Calculated properties

According to DD-RSH-CAM, TiP2O6F2 (P-3) has a calculated band gap of 7.32 eV.
According to PBEsol, MgTaCo4Ga2 (P4/mmm) (+1.5% uniaxial strain along [110]) has an atomic volume of 12.3 A^3/atom.
At the LDA level, Fe5PdNi6 (Cmmm) (-4.5% uniaxial strain along [100]) shows an average DOS within approximately ±0.4 eV of the Fermi level of 0.965 states/eV per atom, a degree of spin polarisation around EF of -35.28 % and a maximum spin magnetic moment on a single atom of 2.683 μ_B.
At the HSE06+D3(BJ) level, C7H7ClO4 (P-1) (at 2 GPa) (remark: doubtful: the cell isn't fully relaxed) shows an average electron effective mass of 4.90 m_0.
According to PBEsol, Zr5WZn2 (I4/mmm) has an average DOS within approximately ±0.2 eV of the Fermi level of 1.045 states/eV per atom, an isotropic shear modulus μ (Hill approximation) of 34.93 GPa, an E_VRH of 95.33 GPa, a c11 of 194.1 GPa, a c12 of 79.69 GPa and a c13 of 96.59 GPa.
According to r2SCAN, Sr3Bi2 (tristrontium dibismuthide) (P-3m1) has a formation energy of -1.10 eV per atom.
At the evGW0@r2SCAN level, TeAsBr (C2/m) shows a calculated band gap of 1.05 eV.
At the r2SCANh level, RbAg2AuS2 (C2/c) (remark: doubtful: it includes the strain energy of another functional's geometry) shows an energy difference ΔE with respect to the C2/m arrangement having 67% dissimilar-atom pairs of 0.709 meV per atom.